Simulation summary

BaPb3S6Sr2 (C2/m) (in the BaCa2Pb3S6 lattice) was studied in HSE, where its computed minimum direct band gap equals 2.450 eV.